When Au2RbCsF8 [Imm2] is calculated with HSE06 (remark: doubtful: it includes the strain energy of another functional's geometry), the enthalpy of mixing ΔH_mix from the Immm end members CsAuF4 and RbAuF4 is 2.256 meV/atom. We ran LDA on KSe [P6_3/mmc] and found that its frequency of the lowest Γ-point optical mode (negative values denote imaginary frequencies) is 44.65 1/cm.